First-principles data

crystal  system  functional  remark  vacuum-aligned VBM (upper-side vacuum as zero, at 0.33 of the Γ-to-K path) [eV]  VBM weight on layer 1 from the bottom [%]  VBM weight on layer 2 from the bottom [%]  conduction band minimum (CBM) relative to the top-side vacuum level, at 0.46 of the way from Γ to M [eV]  fraction of the CBM state localized on layer 1 from the bottom [%]  fraction of the CBM state localized on layer 2 from the bottom [%]
bilayer van der Waals heterostructure of MgCl2 on PtS2 in the antiparallel AbC AcB configuration  stacking notation starts at the bottom, capitals mark anions, common in-plane lattice imposed on the layers  rev-vdW-DF2 with spin-orbit coupling  not checked against measurements  -6.252  96  4  -4.605  99  1